Formula  Theory  Remark  Result
amorphous GeTeSe (atomic ratio Ge:Te:Se = 17:63:20)  r2SCAN+rVV10  a learned potential made the glass  harmonic heat capacity (500 K) 0.227 J/(g K); harmonic heat capacity (600 K) 0.228 J/(g K)
amorphous Zr53La26Ti12Si9 oxide  r2SCAN+rVV10  a learned potential made the glass  harmonic heat capacity (100 K) 0.182 J/(g K); harmonic heat capacity (150 K) 0.277 J/(g K); harmonic heat capacity (200 K) 0.350 J/(g K); harmonic heat capacity (250 K) 0.404 J/(g K); harmonic heat capacity (300 K) 0.443 J/(g K); harmonic heat capacity (400 K) 0.493 J/(g K)
amorphous La₁₈.₅Hf₁₁.₇Al₇.₅O₆₂.₃  r2SCAN+rVV10  a learned potential made the glass  harmonic heat capacity (100 K) 0.154 J/(g K); harmonic heat capacity (150 K) 0.221 J/(g K); harmonic heat capacity (200 K) 0.271 J/(g K); harmonic heat capacity (250 K) 0.307 J/(g K); harmonic heat capacity (300 K) 0.334 J/(g K); harmonic heat capacity (400 K) 0.367 J/(g K)
amorphous Al₂₆.₅La₁₀.₂Sr₄.₁O₅₉.₂  r2SCAN+rVV10  a learned potential made the glass  harmonic heat capacity (500 K) 0.628 J/(g K); harmonic heat capacity (600 K) 0.654 J/(g K)